{"compound": "Ag2CdSiS4", "space_group": "I-42m", "method": "HSE06+D3", "net magnetization [μ_B/atom]": 0.0}
{"compound": "Cd15MnO16", "space_group": "Im-3m", "method": "hybrid DFT (HSE06)", "remark": "the magnetic order is undecided", "net magnetization [μ_B/atom]": 0.2}